formula; case; theory; remark; result
aqueous cleavage of the Sn-O bond of Sn(CH3)2(OH)-OSn(OH)2CH3 (a cluster model of a tin-oxo resist) by HF with H3O⁺; explicit solvation by 3 extra waters, 1 molar etchant in preassociated form, bond from metal to entering group formed first; LC-ωPBE-D3(BJ)/SMD//B3LYP-D4; "this method missed its lab check; a lower path may exist; the metal has fewer neighbors than in many solids, so may react far more easily than its film; the metal may hold too few waters; ωB97M-V's barriers on metals are below measured ones; forms with a further bridge, which can be much lower, were left out"; "Gibbs free energy of activation ΔG‡ at 25 °C for the greatest climb from the reactants or any previously reached minimum 36.6 kJ mol⁻¹; log10 of the reaction rate per bond in 1/s from the Eyring equation at 25 °C with the preassociated etchant complex at 1 M 6.4"
aqueous In–As oxidation reaction between H₂O₂ and the In(OH)₂(H₂O)–AsH₂ molecular cluster model of InAs; microsolvated by 4 additional H2O, etchant at 1 M, multistep oxidative route, not the lowest identified; r2SCAN-D4/SMD//B3LYP-D4; "this method missed its lab check; the metal has fewer neighbors than in many solids, so may react far more easily than its film; the metal may hold too few waters; ωB97M-V's barriers on metals are below measured ones"; Gibbs free energy of activation ΔG‡ at 25 °C for the greatest climb from the reactants or any previously reached minimum 68.6 kJ mol⁻¹